Calculated properties

Formula, Space group, System, Functional, Remark, Result
NbMo3, R-3m, "(0001) surface, 4.6 Å thick film", DFT-PBEsol, -, DOS near E_F (about ±0.2 eV) 1.228 states/eV per atom
RuIr2Co2, -, "film with its surfaces parallel to the (0001) planes, approximately 10 Å thick, indexed in the ordered unit cell, with Cu on the outermost Ir sites", BEEF-vdW, -, magnetic moment 0.5 Bohr magnetons per atom
MgLaSn, P4/nmm, "(100) surface, 4.6 Å thick film", hybrid DFT (HSE06), -, E_vac − E_F 3.2 eV
NiB2SiO6, R-3, -, DFT-PBEsol, -, largest on-site spin moment 1.624 Bohr magnetons
D022 TaAl3, I4/mmm, "substitutional W on the Ta site (WTa), 1/9 substitution", hybrid DFT (HSE06), doubtful: it includes the strain energy of another functional's geometry, energy of substitution 1.0 eV
Ni3AgAl4, P4/mmm, -, DFT (r2SCAN), -, a 2.874 Å; c-axis length 12.42 Å; density 6.340 g/cm^3; mean nearest-neighbour distance 2.515 Å; shortest nearest-neighbor distance 2.464 Å
NaCl-type InSe, -, "substitutional Sc on the In site (ScIn), 1/16 substitution", hybrid DFT (HSE06), -, DOS near E_F (about ±0.4 eV) 0.370 states/eV per atom
IrRh4In5, P4/mmm, -, hybrid DFT (HSE06), doubtful: it includes the strain energy of another functional's geometry, E_form -0.6 eV/atom